Compound, Case, Theory, Remark, Result
SiCl2OCH(CH3)2 on the Si-terminated C49-TiSi2(021) surface (a < c < b), -, rev-vdW-DF2, -, shortest Si(adsorbate)–Si(surface) bond length 2.31 angstrom; intramolecular C–C bond length of the adsorbed species 1.52 angstrom; internal C-O bond length of the adsorbate 1.48 angstrom; internal O-Si bond length of the adsorbate 1.66 angstrom; internal Si-Cl bond length of the adsorbate 2.08 angstrom
NiAl(110) with 1.1 Cl per nm² on the terrace, "etch step *Ni + *Cl → NiCl(g) (the Ni is an adatom, and takes Cl from the terrace), A = 0.92 nm² per surface cell", r²SCAN+rVV10, another form of the site takes a further ligand with no barrier, ΔZPE‡ -0.01 eV